the gas-phase dissociative electron attachment e⁻ + SnO(OH) → SnO + OH⁻ | B2GP-PLYP-D3(BJ)//ωB97X-D3(BJ) (remark: not checked against measurements) | thermochemical threshold at 0 K -0.07 eV
gas-phase EI fragmentation SiFCl + e⁻ → [SiCl]⁺ + F + 2e⁻ | PBE0-D3(BJ)//ωB97X-D3(BJ) (remark: not checked against measurements) | thermochemical threshold at 0 K 13.57 eV
Br atom elimination from MgBr₂ upon gas-phase electron capture to leave the MgBr⁻ anion | ωB97M-V//ωB97X-D3(BJ) (remark: not checked against measurements) | thermochemical threshold at 0 K 2.39 eV
the gas-phase dissociative electron attachment e⁻ + SnH2(NHMe2) → SnH(NHMe2)⁻ (as loosely held pieces) + H | ωB97M-V//ωB97X-D3(BJ) (remark: not checked against measurements) | thermochemical threshold at 0 K 2.25 eV
the gas-phase dissociative electron attachment e⁻ + TiOF2 → TiOF⁻ + F | B2GP-PLYP-D3(BJ)//ωB97X-D3(BJ) (remark: not checked against measurements; a ground state's spin is unsure) | thermochemical threshold at 0 K 5.10 eV
electron ionization of gaseous LuCl with loss of a neutral chlorine atom to leave Lu⁺ + 2e⁻ | ωB97M-V//ωB97X-D3(BJ) (remark: not checked against measurements) | thermochemical threshold at 0 K 10.91 eV
gas-phase dissociative ionization e⁻ + guan → (CH3)2NC(N)NCH(CH3)2⁺ (rearranged) + iPr + 2 e⁻, parent molecule: the neutral radical of the N,N'-diisopropyl-2-dimethylamidoguanidinato ligand | ωB97M-V//ωB97X-D3(BJ) (remark: not checked against measurements) | thermochemical threshold at 0 K 8.04 eV
gas-phase dissociative ionization e⁻ + GaHMe2 → GaMe2⁺ + H + 2 e⁻ | B2GP-PLYP-D3(BJ)//ωB97X-D3(BJ) (remark: not checked against measurements) | thermochemical threshold at 0 K 9.22 eV